At the hybrid DFT (HSE06) level, a two-dimensional crystal of monoclinic Ge8S3Se3Te2 [Cm, No. 8] (2L) (remark: doubtful) shows an E_vac − E_VBM of 4.7 eV.
According to HISS, tetragonal Pb3Se4Sn (110) [P4/mmm, No. 123] (6.1 Å slab) has an E_vac − E_VBM of 4.8 eV.